First-principles data

When NaCl-type MgO supercell (16 f.u.) with 1 Zr substituting for Mg and 1 Mg vacancy (most stable ordering identified (I4/mmm), optimized at zero stress) is calculated with r2SCAN+rVV10 (remark: not checked against measurements), the average Mg bond length is 2.100 Å, the d_min of Mg bonds is 1.976 Å, the ECN of Mg is 5.8, the Δr_max(Mg) from the ideal site is 0.14 Å, the average Zr bond length is 2.077 Å and the d_min of Zr bonds is 2.047 Å.
We ran r2SCAN+rVV10 on a (110)-oriented rock-salt MgO/ZnO superlattice (P4/mmm phase, 1/1 cation-layer periodicity, no external stress) (remark: not checked against measurements) and found that its average Mg bond length is 2.113 Å, its d_min of Mg bonds is 2.111 Å, its ECN of Mg is 6, its Δr_max(Mg) from the ideal site is 0.00 Å, its average Zn bond length is 2.113 Å and its d_min of Zn bonds is 2.111 Å.